DFT results

PET-OMat-S (machine-learned potential) gives NaLiSe2 [P63/mmc, #194] a configurational energy relative to the ordered P3m1 structure containing 50% unlike pairs of -10.17 meV per atom.